Calculated properties

compound, space group, theory, result
ZrCoBC, P4/nmm, r²SCAN, average volume per atom 11 Å³/atom
Nb2Ni3Ge (niobium nickel germanide), P63/mmc, r²SCAN, Drude plasma energy ħΩ_p 3.11 eV; rms Fermi velocity ⟨v_F²⟩^(1/2) 3.13 ×10⁵ m/s; ρ_0λ product 16.9 ×10⁻¹⁶ Ω m²; minimum plasma frequency 2.80 eV; maximum plasma energy ħω_p 3.66 eV; resistivity–mean free path product along the best axis 13.0 ×10⁻¹⁶ Ω m²
Sr3Bi9Ta7SiO36, P1, r²SCAN, silicon 3p occupation number per atom 0.9; occupied Si 3p band center relative to the valence band maximum -4.94 eV; oxygen 2p occupation number per atom 5.0; occupied O 2p band center relative to the valence band maximum -2.56 eV
Nb4VS8 (niobium vanadium sulfide), P63/mmc, r²SCAN, G 64.9 GPa; Young modulus 156 GPa; Poisson ratio 0.20; mass per unit volume 4.76 g/cm3; incompressibility K 84.6 GPa; universal anisotropy index A^U 0.21